First-principles data

With r²SCAN, we obtain for a monoclinic Cs2Na3TlO4(011) slab (P2_1/c, No. 14) (O-terminated, with Na beneath) an occupied surface-state energy referenced to the valence band top of 0.29 eV and a direction-averaged surface stress (tensile positive) of 0.1 N/m.

Calculations on a tetragonal SmAg2Si2(001) slab (I4/mmm, No. 139) (terminated by 2 Ag, with Si beneath and, on the other side, Si-terminated, with Sm beneath) with r²SCAN yield a mean E_surf of 1.34 J/m² and an average tensile surface stress (τ11 + τ22)/2 of 1.3 N/m.

With HSE, we obtain for the Cl_{S} defect in monoclinic ZnP2S6 (C2/c, No. 15) (site 8f at 0.11 0.09 0.59) a (−/+) defect level above the top of the valence band of 1.61 eV and a (−/+) defect level below the bottom of the conduction band of 1.43 eV.

With HSE, we obtain for N on S's site in NbS4 (C2/c) (site 8f at 0.23 0.31 0.76) a (0/+) defect level above the top of the valence band of 0.23 eV, a (0/+) defect level below the bottom of the conduction band of 1.38 eV, a (−/0) defect level above the top of the valence band of 0.99 eV and a (−/0) defect level below the bottom of the conduction band of 0.62 eV.